Computed values

r2SCAN on HSE06 geometries gives tungsten replacing hafnium next to tin replacing hafnium in monoclinic HfO2 (P2_1/c) (charge +1, spin 1/2, about C1 symmetry) a spin population summed over all Hf atoms of 0.04 electrons, a spin population summed over all O atoms of 0.22 electrons, a spin population summed over all Sn atoms of 0.00 electrons and a spin population summed over all W atoms of 0.73 electrons.